## KAgCd (Imma)
r2SCAN results
magnetization M: 0.0 μB/atom

## TiAl3-type NbGa3
r2SCAN results
magnetization M: 0.0 μB/atom